Simulation summary

formula  symmetry  system  theory  result
cubic Zr3Ag  Pm-3n, cubic  Pd on the Ag site (Pd_{Ag}), with 12.5% palladium  r2SCAN  mean density of states in a window of roughly ±0.4 eV centred on EF 1.080 states/eV per atom
trigonal Hf2Zr3N4  P-3m1, trigonal  neutral vacant Zr site (Va_{Zr}) (3-fold site), calculated in a cell of 36 atoms  r2SCAN  mean density of states in a window of roughly ±0.4 eV centred on EF 0.415 states/eV per atom
tetragonal ScRhGaAl4  P4/mmm, tetragonal  neutral vacant Rh site (Va_{Rh}), calculated in a cell of 28 atoms  PBEsol  mean density of states in a window of roughly ±0.4 eV centred on EF 0.334 states/eV per atom
Nb4InGaC2  P-6m2  neutral Nb interstitial, 32-atom cell  r2SCAN  mean density of states in a window of roughly ±0.4 eV centred on EF 0.388 states/eV per atom
monoclinic HfTe4  C2/c, monoclinic  Br on the Te site (Br_{Te}), 1-in-24 replacement  HSE06  mean density of states in a window of roughly ±0.4 eV centred on EF 0.181 states/eV per atom
monoclinic Hf2TaSe3Te3  Cm, monoclinic  neutral vacant Te site (Va_{Te}) (next to 2 Hf and 1 Ta), calculated in a cell of 27 atoms  HSEsol  mean density of states in a window of roughly ±0.4 eV centred on EF 0.338 states/eV per atom
D022 VAl3  I4/mmm, tetragonal  Hf on the vanadium site (Hf_{V}), 1-in-9 replacement  r2SCAN  mean density of states in a window of roughly ±0.4 eV centred on EF 0.273 states/eV per atom
hexagonal Hf5ZnSb3  P6_3/mcm, hexagonal  In on the Sb site (In_{Sb}), with 16.7% indium  r2SCAN+SOC  mean density of states in a window of roughly ±0.4 eV centred on EF 0.475 states/eV per atom
tetragonal ZrNi2Ge3  I4/mmm, tetragonal  Sn on the Ge site (Sn_{Ge}) (7-fold site), 1-in-12 replacement  PBEsol  mean density of states in a window of roughly ±0.4 eV centred on EF 0.406 states/eV per atom
monoclinic Fe5Pd7  C2/m, monoclinic  -  r2SCAN  mean density of states in a window of roughly ±0.4 eV centred on EF 0.648 states/eV per atom; spin polarisation in the vicinity of the Fermi level -57.53 %; largest atomic spin magnetic moment 3.442 μB
rhombohedral YPt4GaAl2  R-3m, rhombohedral  -  r2SCAN+rVV10  mean density of states in a window of roughly ±0.4 eV centred on EF 0.213 states/eV per atom
monoclinic BaYMnS4  P2_1/m, monoclinic  Ca on the Ba site (Ca_{Ba}), 1-in-4 replacement  PBEsol  mean density of states in a window of roughly ±0.4 eV centred on EF 0.265 states/eV per atom; spin polarisation in the vicinity of the Fermi level 92.07 %; net spin magnetic moment per cell 16 μB; largest atomic spin magnetic moment 3.179 μB